First-principles data

Formula  Space group  System  Functional  Result
trigonal Sn2ZrS3Se3  #156  at p = 2 GPa  optPBE-vdW  average volume per atom 24.1 Å³ per atom
tetragonal MgZr2Au  #99  -  MS-B86bl  average volume per atom 21.2 Å³ per atom
monoclinic Be2SnGeBi2As2  #5  -  PET-OMAD-S (machine-learned potential)  average volume per atom 24.7 Å³ per atom
trigonal Sn2TaS3Te3  #156  -  r2SCAN+rVV10  average volume per atom 26.1 Å³ per atom
cubic TiMnRhSn  #216  -  r2SCAN meta-GGA  theoretical density 9.160 g/cm³; average nearest-neighbor distance ⟨dNN⟩ 2.673 angstrom; cell length a 6.173 angstrom; avg. NN distance at the Sn site (8 neighbors) 2.673 angstrom
tetragonal Ba4Ge3O10  #139  -  rigid-ion Morse (force field)  bulk modulus K 146 GPa
orthorhombic Na2AgBi  #63  -  GGA-PBEsol  theoretical density 5.631 g/cm³; average nearest-neighbor distance ⟨dNN⟩ 2.994 angstrom; cell length a 9.406 angstrom; unit-cell edge length b 7.902 angstrom; c-axis length 5.759 angstrom; avg. NN distance at the Ag site (4 neighbors) 2.829 angstrom
hexagonal VTaCN  #187  -  GGA-PBEsol  average volume per atom 11.4 Å³ per atom